Simulation summary

vitreous ZnSnO₃, reaction Sn-O + H2O → Sn-OH + H-O of one molecule with one Sn-O bond, at one 2.15 Å bond of the attacked SnO6 unit, selected for low transition-state energy, the leaving O bound to 2 Sn and 1 Zn at 102° and 103° from the bond | rev-vdW-DF2 on r²SCAN+rVV10 geometries (remark: the same calculation in r2SCAN+rVV10 missed its lab check on reaction energies; a learned potential made the glass; other bonds change too; the search is unsure in glasses with a metal; the attacked bond doesn't fully break) | reaction energy (from the free gas and the empty glass, negative if favourable) 0.19 eV
decomposition of adsorbed CoH(PF₃) to adsorbed CoH and adsorbed PF₃ on Co/Si-terminated CoSi₂(110) | optB88-vdW//rev-vdW-DF2 (remark: this method puts whole depositions too far uphill) | reaction energy (each species adsorbed separately) -0.79 eV
the reaction Zr(CH3O)(MeCp)(CH3)* → Zr(CH3O)(MeCp)* + CH3* on Si-terminated ZrSi2(021) (axes c < a < b) | optB88-vdW//rev-vdW-DF2 (remark: this method puts whole depositions too far uphill) | reaction energy (each species adsorbed separately) -1.00 eV
the reaction acac* + O* → CH3C(O)CHC(CH2)O* + OH* on Rh(100), acac: acetylacetonate | RPBE//rev-vdW-DF2 (remark: not checked against measurements) | reaction energy (each species adsorbed separately) -0.20 eV
Ru(0001) with 4.0 O per nm² on its terrace, etch step *RuO3 + *O → RuO4(g) (the Ru is an adatom, and takes O from the terrace), 1.01 nm² cell | rev-vdW-DF2//r²SCAN+rVV10 (remark: not checked against measurements) | reaction energy (to the adsorbed product in its lowest form found) 0.55 eV
CH₃NC(CH₃)NCH₂* dissociation to CH₃NC(CH₃)NCH* + H* at the (111) surface of copper | RPBE//rev-vdW-DF2 (remark: not checked against measurements) | reaction energy (each species adsorbed separately) 0.58 eV
OSG (SiCOH) with one methyl group per three Si atoms (modeled as Si₃₀C₁₀O₅₅H₃₀), reaction Si-O + H2S → Si-SH + H-O of one molecule with one Si-O bond, for one representative 1.62 Å Si–O bond, attacked Si coordinated by 4 O, leaving O by 2 Si, Si–O–Si angle 136° | PBE0-D3(BJ) on r²SCAN+rVV10 geometries (remark: the same calculation in r2SCAN+rVV10 missed its lab check on reaction energies; the glass is a bond-switching model) | reaction energy (from the free gas and the empty glass, negative if favourable) 1.21 eV
the reaction SiH3Cl* → SiH2Cl* + H* on Si-terminated tetragonal WSi2(112) precovered with 4.0 N(CH3)2 per nm², 1.24 nm² cell | optB88-vdW//rev-vdW-DF2 (remark: not checked against measurements) | reaction energy (each species adsorbed separately) -0.63 eV
hydroxylated monoclinic ZrO₂(1̄11) surface bearing 4.5 bridging OH per nm², reaction O-H* + Zr(OMe)4 → O-Zr(OMe)3* + MeOH (first ligand exchange), simulation box cross-sectional area: 1.33 nm2 | rev-vdW-DF2//r²SCAN+rVV10 (remark: not checked against measurements) | reaction energy (from the separated reactants to the separated products) -2.47 eV | reaction energy (from the separated reactants to the adsorbed products, before desorption) -3.04 eV | desorption energy of the gaseous product 0.57 eV
α-cristobalite SiO₂(101) with a single-silanol surface concentration of 4.9 × 10¹⁴ cm⁻², reaction La-O-H* + SiH(NMe2)3 → La-O-SiH(NMe2)2* + HNMe2 (next cycle's ligand exchange; following O-H* + LaCp3 → O-La(C5H5)2* + CpH and then O-La(C5H5)2* + H2O → O-La(C5H5)(OH)* + CpH and then O-La(C5H5)(OH)* + H2O → O-La(OH)2* + CpH; the grafted La is bonded to two O and two OH of the surface), simulation box cross-sectional area: 1.63 nm2 | HSE06-D3(BJ)//r²SCAN+rVV10 (remark: not checked against measurements; the by-product is still bonded; the reference surface relaxed to a lower form; the starting fragment isn't quite the equation's) | reaction energy (from the separated reactants to the adsorbed products, before desorption) -1.54 eV | desorption energy of the gaseous product 0.58 eV
the reaction NH3* → NH2* + H* on Ir(111) precovered with 9.7 O per nm², 1.03 nm² cell | r²SCAN+rVV10//rev-vdW-DF2 (remark: not checked against measurements; the layer rearranges into a higher form than its reference, and a lower one may exist; the search may have missed a lower arrangement of the layer) | reaction energy (each species adsorbed separately) 1.45 eV
amorphous Si3N4 with 4.3 NH2 and 4.3 NH per nm², etch step (*N)SiF3 + HF(g) + HF(g) → *NH + HF(g) + SiF4(g) (HF breaking the last Si-N back bond, with a second HF as the proton's relay; once the site has reacted with 2 HF; the site also has a dative bond to *NH2), at the Si that starts bonded to F at 1.61, F at 1.61, F at 1.63, N at 1.73 and N at 2.15 Å, whose 1.73 Å bond breaks, 1.16 nm² cell | HSE06-D3(BJ)//r²SCAN+rVV10 (remark: not checked against measurements; its edge-sharing tetrahedra may be unusually reactive; one patch of a glass that a learned potential made; one site of one small amorphous model; the surface is metastable, as it has a lower form) | reaction energy (from the separated reactants to the separated products) -0.34 eV
AlBr₃(ads) → AlBr₂(ads) + Br(ads) on Al-terminated D023-ZrAl₃(110) | r²SCAN+rVV10//rev-vdW-DF2 (remark: this method puts whole depositions too far uphill) | reaction energy (each species adsorbed separately) -0.10 eV
the reaction cyclo[CH2CHCHCH2CHCHCHCH]* → cyclo[CCH2CHCHCHCHCH2CH]* + H* on Al/Cu-terminated θ-CuAl2(101) | RPBE//rev-vdW-DF2 (remark: not checked against measurements; the surface itself rearranges) | reaction energy (each species adsorbed separately) 0.13 eV
the reaction SiH2I2* → SiHI2* + H* on Si-terminated MnP-type RhSi(011) (axes b < a < c) precovered with 4.4 PF3 per nm², 1.58 nm² cell | RPBE//rev-vdW-DF2 (remark: not checked against measurements) | reaction energy (each species adsorbed separately) 1.21 eV
m-HfO₂(1̄11) chlorinated to 9.2 Cl per nm², ligand transfer Cl* + Hdmae → dmae* + HCl (dmae = 2-dimethylaminoethoxide), which hands dmae to a top Hf atom (originally bonded to 4 O and 3 Cl), periodic surface cell, 1.31 nm² in area | HSE06-D3(BJ)//r²SCAN+rVV10 (remark: not checked against measurements; a far lower form of the product probably exists; includes the strain of a crowded layer) | reaction energy (from the separated reactants to the separated products) -0.60 eV | reaction energy (from the separated reactants to the adsorbed products, before desorption) -0.94 eV | desorption energy of the gaseous product 0.34 eV
vitreous TeO₂, reaction Te-O + H2O → Te-OH + H-O of one molecule with one Te-O bond, attack on the Te of an TeO4 unit at one 2.11 Å bond chosen for a low saddle point, leaving O shared by 2 Te with a bridging angle of 125° | PBE0-D3(BJ) on r²SCAN+rVV10 geometries (remark: the same calculation in r2SCAN+rVV10 missed its lab check on reaction energies; a learned potential made the glass; other bonds change too) | reaction energy (from the free gas and the empty glass, negative if favourable) 0.06 eV
surface step MoO₂Br₂* + SiI₃* → MoO₂Br* + SiBrI₃* on the silicon-terminated (110) face of Mo₅Si₃ | RPBE//rev-vdW-DF2 (remark: this method puts whole depositions too far uphill) | reaction energy (each species adsorbed separately) -0.60 eV
otherwise unpassivated Ge(001)-(2×1), reaction PH* → P* + H* (decomposition of an adsorbed fragment; the group's H moves to a surface Ge atom that is bonded to its site) bridging neighbouring atoms of two dimers in one row (Ge and Ge), slab model with a 2.56 nm² lateral cell | rev-vdW-DF2//r²SCAN+rVV10 (remark: not checked against measurements; the surface rearranged as it relaxed) | reaction energy (to the product, at the best site found) -0.09 eV
reaction Ta(HN(CH3)2)(N(CH3)2)3N* → Ta(N(CH3)2)3N* + HN(CH3)2* on N-terminated ε-TaN(10-11) | RPBE//rev-vdW-DF2 (remark: this method puts whole depositions too far uphill) | reaction energy (each species adsorbed separately) -2.27 eV
SiI₃OCH(CH₃)₂* → CH₃CH(CH₃)O* + SiI₃* on TiSi₂(021) (C49, Si-term., a < c < b) | optB88-vdW//rev-vdW-DF2 (remark: not checked against measurements; the surface itself rearranges; an adsorbate has partly split) | reaction energy (each species adsorbed separately) -1.30 eV
vitreous In₂O₃, reaction In-O + H2 → In-H + H-O of one molecule with one In-O bond, one 2.13 Å bond, chosen for its low-lying saddle point, between the attacked In (bonded to 5 O) and the leaving O (bonded to 4 In, at 102°, 112° and 141° to the bond) | rev-vdW-DF2 on r²SCAN+rVV10 geometries (remark: the same calculation in r2SCAN+rVV10 missed its lab check on reaction energies; a learned potential made the glass; other bonds change too; the search is unsure in glasses with a metal; reducing the cations instead may be far more favourable; includes a lasting rearrangement of the glass) | reaction energy (from the free gas and the empty glass, negative if favourable) 0.43 eV
otherwise unpassivated Si(001)-(2×1), reaction SnH2* → Sn* + H2(g) (elimination from an adsorbed fragment; the group's H leaves with one of its own H atoms) bridging the two atoms of one dimer (Si and Si), slab model with a 2.36 nm² lateral cell | rev-vdW-DF2//r²SCAN+rVV10 (remark: not checked against measurements) | reaction energy (to the separated products) -0.07 eV
reaction Mo(C6H6)2* + O* → Mo(cyclo[CCHCHCHCHCH])(C6H6)* + OH* on Mo(321) | optB88-vdW//rev-vdW-DF2 (remark: this method puts whole depositions too far uphill; an adsorbate's ring lies on the surface, and has nearly left its metal) | reaction energy (each species adsorbed separately) 0.09 eV
loss of one H atom from adsorbed C₂H₅ to the Hf/N-terminated HfN(100) surface, leaving C₂H₄* and H* | r²SCAN+rVV10//rev-vdW-DF2 (remark: not checked against measurements) | reaction energy (each species adsorbed separately) 0.09 eV
reaction AlCpI2* → AlCpI* + I* on Al-terminated Ni2Al3(10-11) | rev-vdW-DF2 (remark: this method puts whole depositions too far uphill; an adsorbate's ring lies on the surface, and has nearly left its metal) | reaction energy (each species adsorbed separately) -0.27 eV
otherwise uncovered (110) surface of InAs, reaction Ga(CH3)2* → GaCH3* + CH3* (decomposition of an adsorbed fragment; the group's CH3 moves to a surface In atom that is bonded to its site, and its Ga atom bonds to a surface As atom that is two bonds from its site) at two bonded surface atoms (In-CH3 and As-Ga(CH3)2), slab model with a 1.57 nm² lateral cell | r²SCAN+rVV10 (remark: not checked against measurements) | reaction energy 0.57 eV | reaction energy (to the product, at the best site found) 0.24 eV
RuAl(110) surface carrying 1.0 Cl atoms per nm² on its terrace, etch step *RuCl + *Cl → RuCl2(g) (the Ru is an adatom, and takes Cl from the terrace), periodic surface cell, 1.00 nm² in area | RPBE//r²SCAN+rVV10 (remark: not checked against measurements; its electronic state is in doubt; r2SCAN+rVV10's magnetism here may be an artefact; the open-shell product is less sure) | reaction energy (to the separated products) 3.68 eV | desorption energy of the gaseous product 3.29 eV
(001)-oriented Si with an otherwise H-saturated 2×1 surface reconstruction, reaction Ga(CH3)2* + H* → GaCH3* + CH4(g) (elimination from an adsorbed fragment; the group's CH3 leaves with the other site's H) at neighbouring atoms of two dimers in one row (Ge-Ga(CH3)2 and Ge-H), simulation box cross-sectional area: 2.36 nm2 | rev-vdW-DF2//r²SCAN+rVV10 (remark: not checked against measurements) | reaction energy (to the separated products) 0.02 eV | reaction energy (to the adsorbed products, before desorption) -0.09 eV | desorption energy of the gaseous product 0.12 eV
(110) facet of MgF₂, ligand transfer F* + Al(CH3)3 → CH3* + AlF(CH3)2, which hands CH3 to a top Mg atom (originally bonded to 5 F; already with 1 CH3 in place of as many F), periodic surface cell, 1.58 nm² in area | HSE06-D3(BJ)//r²SCAN+rVV10 (remark: not checked against measurements; the product has a lower form) | reaction energy (from the separated reactants to the separated products) 2.00 eV
organosilicate glass (SiCOH) with one methyl group to each Si (modelled as Si22C22O33H66), reaction Si-O + H2S → Si-SH + H-O of one molecule with one Si-O bond, at one 1.63 Å bond picked as typical, with the attacked Si bonded to 3 O and 1 C, and the leaving O to 2 Si at an angle of 133° to the bond | r²SCAN+rVV10 (remark: this method missed its lab check on reaction energies; the glass is a bond-switching model) | reaction energy (from the free gas and the empty glass, negative if favourable) 0.80 eV
vitreous La₂Si₂O₇, reaction La-O + CH3OH → La-OCH3 + H-O of one molecule with one La-O bond, on average for 3 bonds taken as representative | r²SCAN+rVV10 (remark: this method missed its lab check on reaction energies; a learned potential made the glass; the search is unsure in glasses with a metal) | reaction energy (from the free gas and the empty glass, negative if favourable) 1.01 eV